Computed values

With LDA, we obtain for Cd2WNbN4 [P-6m2] a N(E) within ~0.2 eV of E_F of 0.344 states/eV per atom.

With SCAN, we obtain for MoWSb3 [Cm] (at 2 GPa) a N(E) within ~0.2 eV of E_F of 0.393 states/eV per atom.

Calculations on RuPd4Zn5 [P4/mmm] with GGA-PBEsol (remark: doubtful) yield a N(E) within ~0.2 eV of E_F of 0.493 states/eV per atom.

Calculations on WSbBi [I4/mmm] with SG4 yield a N(E) within ~0.2 eV of E_F of 0.468 states/eV per atom.

Calculations on RhCu6Pt [P-6m2] with HSE yield a N(E) within ~0.2 eV of E_F of 0.341 states/eV per atom.

Calculations on FeSnAl [I4mm] with PBEsol+SOC yield a N(E) within ~0.2 eV of E_F of 0.220 states/eV per atom, a highest spin magnetic moment among all atomic sites of 1.169 Bohr magnetons and a highest atom-resolved orbital moment m_L in absolute value of 0.043 Bohr magnetons.

With LDA, we obtain for Ta4VPd [Amm2] a N(E) within ~0.2 eV of E_F of 0.905 states/eV per atom.

Calculations on Na2Sc2As2O [I4/mmm] with r2SCAN+rVV10 yield a N(E) within ~0.2 eV of E_F of 0.067 states/eV per atom.

Calculations on Co5Al [P4/mmm] (on the lattice of Pt5Al) with HSE yield a N(E) within ~0.2 eV of E_F of 0.192 states/eV per atom, a spin polarization around the Fermi energy of 41.89 % and a highest spin magnetic moment among all atomic sites of 2.344 Bohr magnetons.

With HSE, we obtain for RuPd5 [C2/m] (+1.6% uniaxial strain along [100]) a N(E) within ~0.2 eV of E_F of 0.721 states/eV per atom.

Calculations on Ti2Rh4Ni2B [I4/mmm] with r²SCAN yield a N(E) within ~0.2 eV of E_F of 0.638 states/eV per atom.

Calculations on Zr5W3 [P4/mmm] (on the lattice of Ta5W3) with GGA-PBEsol yield a N(E) within ~0.2 eV of E_F of 1.410 states/eV per atom.